Simulation summary

formula & space group & system & functional & remark & result \\
\hline
monoclinic ordered Na$_{0.4}$Li$_{0.6}$BO$_2$ & P2$_1$/c, no. 14 & - & hybrid DFT (HSE06) & - & net moment 0.00 μB per atom \\
KBaPtF7 & P1 & - & DFT (r2SCAN) & - & energy of formation -2.69 eV per atom \\
orthorhombic VSb$_2$ & Pnnm, no. 58 & double counting: fixed, kelvin: 600 & PBEsol+DMFT at 600 K with a fixed double counting, paramagnetic & - & paramagnet's gap by DMFT 0.0 eV; paramagnet's largest lasting local moment along one axis by DMFT 2.6 μB; largest instantaneous local moment along one axis by DMFT 2.95 μB \\
tetragonal EuCr$_2$As$_2$ & I4/mmm, no. 139 & - & DFT (r2SCAN) & - & density 6.75 g/cm³; energy above competing phases -2 meV/atom; cohesive energy 3.70 eV/atom; states at Fermi level 0.69 per eV per atom \\
triclinic MnAlSb$_2$O$_6$ & P$\bar{1}$, no. 2 & - & r²SCAN+rVV10 & - & bulk modulus 43 GPa \\
Cs3IrO2 & P42/mnm & - & DFT (r2SCAN) & - & density 5.88 g/cm³; energy above competing phases 27 meV/atom; cohesive energy 3.51 eV/atom \\
cubic K$_2$HgRuCl$_6$ & Fm$\bar{3}$m, no. 225 & - & r²SCAN+rVV10 & - & energy of formation -1.29 eV per atom \\
MnFeF4 & P2/m & - & r²SCAN+U & - & calculated least direct gap 2.62 eV \\
trigonal Ba$_3$Fe$_3$O$_8$ & P$\bar{3}$m1, no. 164 & - & DFT (r2SCAN) & the magnetic order is undecided & net moment 0.29 μB per atom \\
orthorhombic TaRuP & Pnma, no. 62 & - & DFT (r2SCAN) & - & shear modulus 126 GPa; Young's modulus 330 GPa \\
tetragonal ThPt$_2$ & P4/nmm, no. 129 & spin-unpolarized & DFT (r2SCAN) & - & energy of formation -1.26 eV per atom \\
RbNaPdH2 & I4mm & - & DFT (r2SCAN) & - & volume 20.3 Å³ per atom \\